## orthorhombic KLaZr2O6 (Pmm2), P = 4 GPa
PBEsol results
first-shell K bond distance (max.): 3.520 angstrom
volume change: -2.607 %

## orthorhombic K3TaNb2O9 (Amm2), (100)-plane biaxial strain: +4.5%
r2SCAN results
first-shell K bond distance (max.): 3.237 angstrom
strain perpendicular to the (100) plane: -2.280 %

## orthorhombic KBiHf2O6 (Pmm2), P = 7.5 GPa
PBEsol results
first-shell K bond distance (max.): 3.495 angstrom
volume change: -4.468 %

## monoclinic KAu3S2 (C2/m), (001)-plane biaxial strain: -2.25%
PBE results
first-shell K bond distance (max.): 3.519 angstrom